Simulation summary

We ran r²SCAN on Sn₃SiO₈ (No. 154) and found that its volume is 15.6 Å³/atom. When NiAsO₃ (No. 1) is calculated with r2SCAN+U, at 300 K with vibrations, the volume at 300 K with vibrations by r2SCAN+U is 12.16 Å³ per atom. When distrontium germanide (Sr₂Ge) (No. 225) is calculated with r²SCAN, the shear modulus is 19 GPa and the Young's modulus is 48 GPa. We ran r2SCAN+rVV10 on CaMgPb (Pnma) and found that its net magnetic moment is 0.00 μB/atom. When Mo₂Te₃Se (No. 156) is calculated with HSE06+D3, the formation energy is -0.43 eV/atom. When the (010) surface of Er2GaSe (Cmcm) is calculated with r2SCAN+rVV10, the surface energy is 0.72 J/m2. When CaAs2P (P-1) (temperature: 300) is calculated with Boltzmann equation in r2SCAN+rVV10 (remark: without scattering by electrons), the mean lattice thermal conductivity in r2SCAN with dispersion forces at 300 K is 3.13 W/(m K), the lattice thermal conductivity in its worst direction at 300 K by the Boltzmann equation in r2SCAN is 2.10 W/(m K) and the ratio of the best direction's lattice thermal conductivity to the worst's at 300 K by the Boltzmann equation in r2SCAN is 2.27. We ran r²SCAN on the Sc-Pt compound Sc₅Pt₂ (No. 15) and found that its density is 6.69 g/cm³, its energy above competing phases is 39 meV/atom, its cohesive energy is 5.36 eV/atom and its states at Fermi level is 1.33 per eV per atom. We ran r²SCAN on cobalt nitride (Co₈N) (No. 225) and found that its largest atomic moment is 2.12 μB, its magnetisation is 1.70 T, its size of the spin polarisation at Fermi level is 68 % and its lead of parallel spins over the best other order is 63 meV per magnetic atom. When hafnium titanium cobalt silicide (Hf₂TiCo₂Si₃) (No. 63) is calculated with r²SCAN, the bulk modulus is 173 GPa. When erbium molybdenum carbide (Er₂Mo₂C₃) (No. 12) is calculated with r²SCAN, the formation energy is -0.50 eV/atom. When Al4SiC4 (P63mc) is calculated with HSE, the lattice thermal conductivity along a at 300 K by the Boltzmann equation in HSE06 is 34.97 W/(m K), the lattice thermal conductivity along b at 300 K by the Boltzmann equation in HSE06 is 34.97 W/(m K), the lattice thermal conductivity along c at 300 K by the Boltzmann equation in HSE06 is 21.69 W/(m K), the free path beyond which half of the heat is carried at 300 K by the Boltzmann equation in HSE06 is 50.6 nm, the mean lattice thermal conductivity with one isotope of each element at 300 K by the Boltzmann equation in HSE06 is 30.87 W/(m K) and the share of the heat-carrying phonons' scattering that is by four-phonon collisions at 300 K by the Boltzmann equation in HSE06 is 3.2 %.